Calculated properties

* Cu6Sn in P312, No. 149: DFT (r2SCAN) formation energy from the elements 0.03 eV per atom
* CuGe3 in R-3m, No. 166: DFT (r2SCAN) formation energy from the elements 0.04 eV per atom
* MnAl2O5 in Cmcm: hybrid DFT (HSE06) formation energy from the elements -2.54 eV per atom
* Zn6FeGaO9 in P6_3/mmc, No. 194: r²SCAN+U formation energy from the elements -1.74 eV per atom